Computed values

Formula & Symmetry & System & Theory & Remark & Result \\
\hline
Ir$_4$Y$_2$Ge$_3$Si & P-4m2 & neutral vacancy on the Ir sublattice (site 1 of 3), supercell of 30 atoms & HSE06 & - & density of electronic states g(E) within roughly 0.4 eV on either side of the Fermi level 0.400 states/eV per atom \\
Pt$_3$FeY$_2$Si$_4$ & C222 & - & optB88-vdW & - & density of electronic states g(E) within roughly 0.4 eV on either side of the Fermi level 0.436 states/eV per atom \\
Ga$_4$Zn$_3$La$_2$Mg & C222 & substitutional Si impurity at the Ga site (site 2 of 3), site fraction 1/12 & PBEsol & - & density of electronic states g(E) within roughly 0.4 eV on either side of the Fermi level 0.321 states/eV per atom \\
MnCuIn$_2$S$_4$ & I-42m & substitutional Tl impurity at the In site, site fraction 1/8 & r2SCAN+rVV10 & doubtful: the cells may differ in a second way, such as a distortion that only some of them made, so their differences needn't come from the stated change & density of electronic states g(E) within roughly 0.4 eV on either side of the Fermi level 0.208 states/eV per atom; spin polarisation near the Fermi level -35.49 %; M$_{tot}$ per cell 19.02 Bohr magnetons \\
La$_3$PSe$_2$ & P-3m1 & - & HSE06 & - & density of electronic states g(E) within roughly 0.4 eV on either side of the Fermi level 0.418 states/eV per atom \\
SnCd$_4$Se$_5$ & C2/m & - & PBEsol & - & density of electronic states g(E) within roughly 0.4 eV on either side of the Fermi level 0.129 states/eV per atom \\
Bi$_3$Pd$_{12}$Zr & P4/mmm & neutral O in an interstitial position, supercell of 32 atoms & PBEsol & - & density of electronic states g(E) within roughly 0.4 eV on either side of the Fermi level 0.499 states/eV per atom \\
In$_2$TeSe & R-3m & substitutional S impurity at the Se site, site fraction 1/7 & PBEsol & - & density of electronic states g(E) within roughly 0.4 eV on either side of the Fermi level 0.466 states/eV per atom \\
FeRuLaP$_2$ & I-4m2 & substitutional Zr impurity at the La site, site fraction 1/5 & PBEsol & - & density of electronic states g(E) within roughly 0.4 eV on either side of the Fermi level 0.546 states/eV per atom \\
PdPt$_2$RuLa$_6$ & R3 & neutral vacancy on the Pt sublattice (next to 6 La and 1 Ru), supercell of 30 atoms & HSE06 & - & density of electronic states g(E) within roughly 0.4 eV on either side of the Fermi level 0.710 states/eV per atom \\
GaTi$_4$GeN$_2$ & P-6m2 & substitutional Pb impurity at the Ga site, site fraction 1/4 & rev-vdW-DF2 & - & density of electronic states g(E) within roughly 0.4 eV on either side of the Fermi level 0.540 states/eV per atom \\
Sn$_4$PdRhCa$_2$ & Amm2 & neutral Ca-on-Rh antisite defect, supercell of 32 atoms & HSEsol & - & density of electronic states g(E) within roughly 0.4 eV on either side of the Fermi level 0.333 states/eV per atom \\
W2Ir9Pd & P4/mmm & neutral Ir-on-W antisite, 48-atom cell & HISS & - & density of electronic states g(E) within roughly 0.4 eV on either side of the Fermi level 0.427 states/eV per atom \\
Hf4ZrCN4 & I4mm & S substituting for N (site 1 of 4), 1 in 20 & PBEsol & - & density of electronic states g(E) within roughly 0.4 eV on either side of the Fermi level 0.265 states/eV per atom \\
ZrIr3B4 & P63/m & Hf substituting for Zr, 16.7% Hf & r2SCAN & - & density of electronic states g(E) within roughly 0.4 eV on either side of the Fermi level 0.260 states/eV per atom \\
rutile IrO$_2$ & - & - & TM & - & density of electronic states g(E) within roughly 0.4 eV on either side of the Fermi level 0.477 states/eV per atom \\